cubic CoAl (cobalt aluminide) (Pm-3m), He bound to the Co vacancy, He coordination: 8 Al + 6 Co by r2SCAN (remark: run without spin, though r2SCAN would give the crystal moments) => shortest helium-aluminum distance 2.41 Å, shortest helium-cobalt distance 2.88 Å, distance from He to the nearest ideal Co lattice site (vacant) 0.00 Å